With DFT-PBEsol, we obtain for the F adatom on the (0001) surface of Ru (elemental ruthenium) (P63/mmc, hexagonal) (unreconstructed, with the A step (close-packed, with a square microfacet), on the vicinal (01-19) surface with terraces 10.5 Å wide on average, between A and B steps in turn, one F per 8.1 Å of step, with F in the terrace's middle, bonded to 1 Ru of the terrace) (remark: not checked against measurements; on a coarse k-mesh; may be a saddle) an energy above its best site in the terrace's middle of 0.20 eV.
Calculations on the Cl adatom on the (100) surface of Cu (copper) (Fm-3m, cubic) (unreconstructed, with the step along [011], on the vicinal (9 -1 1) surface with terraces 11.4 Å wide, one Cl per 7.6 Å of step, with Cl in the terrace's middle, bonded to 2 Cu of the terrace) with DFT-PBEsol (remark: not checked against measurements; on a coarse k-mesh; may be a saddle) yield an energy above its best site in the terrace's middle of 0.17 eV.
Calculations on the O adatom on the (111) surface of Ni (nickel) (Fm-3m, cubic) (unreconstructed, with the A step (close-packed, with a square microfacet), on the vicinal (557) surface with terraces 12.0 Å wide, one O per 7.3 Å of step, with O in the terrace's middle, bonded to 1 Ni of the terrace) with DFT-PBEsol (remark: not checked against measurements; on a coarse k-mesh; may be a saddle) yield an energy above its best site in the terrace's middle of 2.02 eV.